| compound | symmetry | system | method | remark | result |
|---|---|---|---|---|---|
| Rh7Ir | Fm-3m, No. 225 | - | HISS | - | density of states within about 0.2 eV of the Fermi energy 0.756 states/eV per atom |
| Si4GeC3 | P-43m | -0.8% biaxial strain in the (001) plane | r²SCAN | - | density of states within about 0.2 eV of the Fermi energy 0.115 states/eV per atom; strain energy per atom 1.671 meV per atom; average in-plane normal stress (+ tensile, − compressive) -2.659 GPa |
| L12 PbPt3 | Pm-3m, No. 221 | - | HISS+SOC | - | density of states within about 0.2 eV of the Fermi energy 0.262 states/eV per atom; average Fermi velocity 2.977 10⁵ m/s |
| NbSTe | P3m1 | on the lattice of VSTe | GGA-PBEsol | - | density of states within about 0.2 eV of the Fermi energy 0.792 states/eV per atom |
| FeMoV2 | F-43m, No. 216 | - | vdW-DF-cx | - | density of states within about 0.2 eV of the Fermi energy 0.984 states/eV per atom; average Fermi velocity 2.493 10⁵ m/s; electron spin polarization in an energy window around E_F 34.74 %; largest local spin magnetic moment μ_spin 0.813 μB |
| HfAgZn | P-6m2 | - | HSE | - | density of states within about 0.2 eV of the Fermi energy 0.469 states/eV per atom; average Fermi velocity 5.411 10⁵ m/s |
| Y2AsBi | P4/nmm, No. 129 | - | rMS-RPBEl | - | density of states within about 0.2 eV of the Fermi energy 0.208 states/eV per atom |
| InTa3 | P4/mmm, No. 123 | +2.4% uniaxial strain along [001] | HSE | - | density of states within about 0.2 eV of the Fermi energy 0.389 states/eV per atom; average Fermi velocity 5.030 10⁵ m/s |
| In3NiLa | I-4m2, No. 119 | - | HSE | - | density of states within about 0.2 eV of the Fermi energy 0.454 states/eV per atom |
| ZnYCdCa | P4mm, No. 99 | on the lattice of CaMgYZn | LAK | - | density of states within about 0.2 eV of the Fermi energy 0.625 states/eV per atom; average Fermi velocity 4.366 10⁵ m/s |
| SnTi2 | I4/mmm, No. 139 | - | rSCAN | - | density of states within about 0.2 eV of the Fermi energy 1.069 states/eV per atom; average Fermi velocity 1.876 10⁵ m/s |
| Ru2Ni2Sr2Si3Ge | C2, No. 5 | -0.75% biaxial strain in the (001) plane | r²SCAN | - | density of states within about 0.2 eV of the Fermi energy 0.345 states/eV per atom; strain energy per atom 1.141 meV per atom; average in-plane normal stress (+ tensile, − compressive) -1.437 GPa |
| Nb5Ta2Ti | I4/mmm, No. 139 | - | WC | - | density of states within about 0.2 eV of the Fermi energy 1.613 states/eV per atom |
| Mo2VTiO6 | R3, No. 146 | - | WC | doubtful | density of states within about 0.2 eV of the Fermi energy 0.411 states/eV per atom; electron spin polarization in an energy window around E_F -77.99 %; largest local spin magnetic moment μ_spin 1.550 μB |
| MgIr2Sn2 | P-3m1 | - | MS0 | - | density of states within about 0.2 eV of the Fermi energy 0.392 states/eV per atom |
| MoW5 | P4/mmm, No. 123 | on the lattice of Nb5Mo | GGA-PBEsol | - | density of states within about 0.2 eV of the Fermi energy 0.515 states/eV per atom; ħω_p (directional average) 6.792 eV; ab-plane unscreened plasma frequency 6.812 eV; ħω_p,c 6.752 eV; orientation-averaged ρλ product 9.146 10⁻¹⁶ Ω m²; in-plane ρ_0 × λ (⊥ c) 9.182 10⁻¹⁶ Ω m² |